DFT results

Zn$_{3}$Cd$_{2}$MgS$_{6}$(10$\bar{1}$0) surface in P31m, 11.7 Å thick film
functional: r²SCAN
electron affinity χ: 3.7 eV

Sn$_{3}$Au$_{3}$CuIn$_{2}$ in P3m1, Zn replacing In (Zn$_{\mathrm{In}}$) (4-fold site), sublattice concentration 1/8
functional: r²SCAN
electronic density of states near the Fermi level (within about 0.4 eV): 0.337 states/eV per atom

ZnHg$_{2}$O$_{3}$ in Cmc2$_{1}$
functional: MACE-MPA-0+D3(BJ) (machine-learned potential)
lowest optical phonon frequency at Γ (imaginary shown as negative): 28.65 cm-1

Sn$_{3}$Pt$_{2}$MgSr$_{2}$ in Cm, Bi replacing Sn (Bi$_{\mathrm{Sn}}$) (site 3 of 3), sublattice concentration 1/12
functional: r²SCAN+D3(BJ)
electronic density of states near the Fermi level (within about 0.4 eV): 0.353 states/eV per atom

Zn$_{7}$S$_{4}$Se$_{3}$ in Cm, Cd replacing Zn (Cd$_{\mathrm{Zn}}$) (site 4 of 7), sublattice concentration 1/14
functional: OFR2
remark: doubtful: it includes the strain energy of another functional's geometry
substitutional energy: 0.5 eV

La2NTe in Cccm, Br substituting for Te, 1 in 8
functional: r²SCAN
electronic density of states near the Fermi level (within about 0.4 eV): 0.517 states/eV per atom

Cd3Zn5S5Se3 in Pm, Bi substituting for Se (next to 3 Cd and 1 Zn), 1 in 6
functional: GGA-PBEsol
remark: doubtful
substitutional energy: 2.6 eV

Al$_{6}$GaAs$_{6}$Sb in R3m, neutral Sb on the As site (Sb$_{\mathrm{As}}$) (site 1 of 6), cell size N$_{atoms}$ = 42
functional: GGA-PBEsol
calculated max. energy gap near E$_{F}$: 0.394 eV
calculated energy gap between occupied and unoccupied states: 0.394 eV

Ge3SSeTe(010) slab in Cm, 9.9-Å-thick slab
functional: PET-MAD-S 1.6 (machine-learned potential)
specific surface energy: 0.4 J m-2

In$_{4}$NPAs$_{2}$ in Pmm2
functional: PET-OMAD-S (machine-learned potential)
bulk modulus K: 67 GPa

Pt$_{3}$VSSe$_{7}$ in Pm, neutral Se on the Pt site (Se$_{\mathrm{Pt}}$) (site 3 of 3), cell size N$_{atoms}$ = 24
functional: HSE06+D3(BJ)
total spin magnetic moment of the cell: 3.625 μB
maximum spin magnetic moment on a single atom: 1.810 μB

Zn$_{3}$Sr$_{2}$(110) surface in Cmce, 9.9 Å thick film
functional: r²SCAN-L
electronic density of states near the Fermi level (within about 0.2 eV): 0.665 states/eV per atom

ZnGaInO$_{4}$ in R3m, Ca replacing Zn (Ca$_{\mathrm{Zn}}$), sublattice concentration 1/4
functional: HSE
calculated max. energy gap near E$_{F}$: 3.258 eV
calculated energy gap between occupied and unoccupied states: 3.258 eV
expt.: undoped ZnGaInO4 (R-3m): band gap 3.5 eV (single crystal)

Y2PtAl in P4/mmm, (110) surface, 5.0 Å film
functional: GGA-PBEsol
electronic density of states near the Fermi level (within about 0.2 eV): 1.345 states/eV per atom

CuPt$_{3}$Y$_{2}$ in P6$_{3}$/mmc, La replacing Y (La$_{\mathrm{Y}}$), sublattice concentration 1/12
functional: r²SCAN
substitutional energy: 0.4 eV

CaAg2SiSe4 in I222, (100) surface, 3.5 Å film
functional: MS-PBEl
electron affinity χ: 3.4 eV